DFT results

single gas-phase pair of neutral Fe and Cu atoms, lowest state identified, atoms colliding head-on, vs. initial relative kinetic energy by scalar-relativistic r²SCAN (remark: not checked against measurements) => minimum approach distance at an energy of 1 eV 1.700 angstrom, minimum approach distance at an energy of 3 eV 1.595 angstrom, minimum approach distance at an energy of 10 eV 1.406 angstrom, minimum approach distance at an energy of 30 eV 1.191 angstrom, minimum approach distance at an energy of 100 eV 0.945 angstrom, minimum approach distance at an energy of 300 eV 0.727 angstrom
single gas-phase pair of neutral F and Ir atoms, lowest state identified, atoms colliding head-on, vs. initial relative kinetic energy by scalar-relativistic LDA (remark: not checked against measurements; lacks spin-orbit coupling, which matters here) => minimum approach distance at an energy of 1 eV 1.376 angstrom, minimum approach distance at an energy of 3 eV 1.339 angstrom, minimum approach distance at an energy of 10 eV 1.248 angstrom, minimum approach distance at an energy of 30 eV 1.108 angstrom, minimum approach distance at an energy of 100 eV 0.901 angstrom, minimum approach distance at an energy of 300 eV 0.701 angstrom
an isolated pair of neutral H and Ni atoms, lowest electronic state found, head-on collision, by centre-of-mass energy by scalar-relativistic PBE0 (remark: not checked against measurements) => minimum approach distance at an energy of 1 eV 0.980 angstrom, minimum approach distance at an energy of 3 eV 0.911 angstrom, minimum approach distance at an energy of 10 eV 0.771 angstrom, minimum approach distance at an energy of 30 eV 0.600 angstrom, minimum approach distance at an energy of 100 eV 0.4193 angstrom, minimum approach distance at an energy of 300 eV 0.2813 angstrom
single gas-phase pair of neutral Br and Sr atoms, lowest state identified, atoms colliding head-on, vs. initial relative kinetic energy by scalar-relativistic LDA (remark: not checked against measurements) => minimum approach distance at an energy of 1000 eV 0.623 angstrom, minimum approach distance at an energy of 3000 eV 0.4413 angstrom
single gas-phase pair of neutral Pd and I atoms, lowest state identified, atoms colliding head-on, vs. initial relative kinetic energy by scalar-relativistic Hartree-Fock (remark: not checked against measurements) => minimum approach distance at an energy of 1000 eV 0.724 angstrom, minimum approach distance at an energy of 3000 eV 0.522 angstrom
single gas-phase pair of neutral F and Xe atoms, lowest state identified, atoms colliding head-on, vs. initial relative kinetic energy by scalar-relativistic LDA (remark: not checked against measurements) => minimum approach distance at an energy of 1 eV 1.692 angstrom, minimum approach distance at an energy of 3 eV 1.580 angstrom, minimum approach distance at an energy of 10 eV 1.389 angstrom, minimum approach distance at an energy of 30 eV 1.184 angstrom, minimum approach distance at an energy of 100 eV 0.949 angstrom, minimum approach distance at an energy of 300 eV 0.721 angstrom
single gas-phase pair of neutral Cl and Os atoms, lowest state identified, atoms colliding head-on, vs. initial relative kinetic energy by scalar-relativistic CCSD(T) (remark: not checked against measurements) => minimum approach distance at an energy of 300 eV 0.830 angstrom
single gas-phase pair of neutral Ar and La atoms, lowest state identified, atoms colliding head-on, vs. initial relative kinetic energy by scalar-relativistic Hartree-Fock (remark: not checked against measurements) => minimum approach distance at an energy of 1 eV 2.642 angstrom, minimum approach distance at an energy of 3 eV 2.283 angstrom, minimum approach distance at an energy of 10 eV 1.894 angstrom, minimum approach distance at an energy of 30 eV 1.542 angstrom, minimum approach distance at an energy of 100 eV 1.176 angstrom, minimum approach distance at an energy of 300 eV 0.873 angstrom
single gas-phase pair of neutral Ti and Ge atoms, lowest state identified, atoms colliding head-on, vs. initial relative kinetic energy by scalar-relativistic ωB97M-V (remark: not checked against measurements) => minimum approach distance at an energy of 1 eV 1.863 angstrom, minimum approach distance at an energy of 3 eV 1.724 angstrom, minimum approach distance at an energy of 10 eV 1.517 angstrom, minimum approach distance at an energy of 30 eV 1.276 angstrom, minimum approach distance at an energy of 100 eV 1.005 angstrom, minimum approach distance at an energy of 300 eV 0.758 angstrom
single gas-phase pair of neutral In and W atoms, lowest state identified, atoms colliding head-on, vs. initial relative kinetic energy by scalar-relativistic LDA (remark: not checked against measurements; lacks spin-orbit coupling, which matters here) => minimum approach distance at an energy of 1 eV 2.065 angstrom, minimum approach distance at an energy of 3 eV 1.956 angstrom, minimum approach distance at an energy of 10 eV 1.748 angstrom, minimum approach distance at an energy of 30 eV 1.510 angstrom, minimum approach distance at an energy of 100 eV 1.228 angstrom
single gas-phase pair of neutral Al and Sb atoms, lowest state identified, atoms colliding head-on, vs. initial relative kinetic energy by scalar-relativistic LDA (remark: not checked against measurements) => minimum approach distance at an energy of 1000 eV 0.539 angstrom
an isolated pair of neutral P and Bi atoms, lowest electronic state found, head-on collision, by centre-of-mass energy by scalar-relativistic CCSD(T) (remark: not checked against measurements; lacks spin-orbit coupling, which matters here) => minimum approach distance at an energy of 1 eV 1.840 angstrom, minimum approach distance at an energy of 3 eV 1.768 angstrom, minimum approach distance at an energy of 10 eV 1.614 angstrom, minimum approach distance at an energy of 30 eV 1.397 angstrom, minimum approach distance at an energy of 100 eV 1.105 angstrom
an isolated pair of neutral Fe and Se atoms, lowest electronic state found, head-on collision, by centre-of-mass energy by scalar-relativistic LDA (remark: not checked against measurements) => minimum approach distance at an energy of 1000 eV 0.556 angstrom, minimum approach distance at an energy of 3000 eV 0.3891 angstrom
an isolated pair of neutral P and I atoms, lowest electronic state found, head-on collision, by centre-of-mass energy by scalar-relativistic r²SCAN (remark: not checked against measurements) => minimum approach distance at an energy of 1 eV 1.871 angstrom, minimum approach distance at an energy of 3 eV 1.791 angstrom, minimum approach distance at an energy of 10 eV 1.625 angstrom, minimum approach distance at an energy of 30 eV 1.403 angstrom, minimum approach distance at an energy of 100 eV 1.097 angstrom, minimum approach distance at an energy of 300 eV 0.821 angstrom
single gas-phase pair of neutral Cs and Pt atoms, lowest state identified, atoms colliding head-on, vs. initial relative kinetic energy by scalar-relativistic ωB97M-V (remark: not checked against measurements; lacks spin-orbit coupling, which matters here) => minimum approach distance at an energy of 1 eV 1.981 angstrom, minimum approach distance at an energy of 3 eV 1.896 angstrom, minimum approach distance at an energy of 10 eV 1.733 angstrom, minimum approach distance at an energy of 30 eV 1.529 angstrom, minimum approach distance at an energy of 100 eV 1.270 angstrom
single gas-phase pair of neutral Ca and Kr atoms, lowest state identified, atoms colliding head-on, vs. initial relative kinetic energy by scalar-relativistic PBE0 (remark: not checked against measurements) => minimum approach distance at an energy of 1 eV 2.506 angstrom, minimum approach distance at an energy of 3 eV 2.135 angstrom, minimum approach distance at an energy of 10 eV 1.773 angstrom, minimum approach distance at an energy of 30 eV 1.443 angstrom, minimum approach distance at an energy of 100 eV 1.088 angstrom, minimum approach distance at an energy of 300 eV 0.807 angstrom